First-principles data

Co2RhIr in P4mm / r2SCAN / avg. Bader charge (Co): 0.21 e / avg. Bader charge (Rh): -0.12 e / avg. Bader charge (Ir): -0.30 e